| crystal | case | method | remark | nuclear quadrupole interaction constant C_Q(¹¹⁵In) [MHz] |
|---|---|---|---|---|
| InGaZnO4 in the amorphous phase | In atom (bonded to 6 O; 2.60 Å from the defect) at interstitial H (charge +1; as a hydroxyl; nearest metals Ga at 2.5 Å, In at 2.6 Å, In at 2.8 Å, Zn at 2.8 Å and Ga at 2.8 Å) | HSE06 on r²SCAN geometries | such values missed their lab check, which had only other elements; a learned potential made the glass | 170 |